DFT results

- Cs5P5Se12 [P-4]: LAK formation energy -0.7 eV per atom
- beta-Mo2N: AM05 bulk modulus 322 GPa; vs observed: Mo2N (phase not stated): bulk modulus = 301 GPa